initially clean monoclinic WO$_3$(001) with 0.9 HCl per nm² adsorbed, 1.08 nm² cell by r2SCAN+rVV10 (remark: from a provisional projection) => ⟨ICOHP⟩ of Cl–W bonds, added Cl bound to 1 W -3.06 eV, ICOBI bond index of the Cl–W bonds, averaged over added Cl with W coordination number 1 0.48